r²SCAN run on Pt₅Cu₄Sb [P1̄] finished: density ρ = 15.43 g/cm³, E_hull (compound itself excluded from the hull) = 85 meV atom⁻¹, cohesive energy = 4.79 eV atom⁻¹, DOS(EF) = 0.54 per eV per atom